Computed values

Formula & Symmetry & Theory & ΔH$_f$ [eV per atom] \\
\hline
TiFeZnO$_4$ & Imma & r²SCAN+U & -2.32 \\
Cr$_2$Mn$_2$TlO$_8$ & Cmcm & r²SCAN+rVV10 & -2.00 \\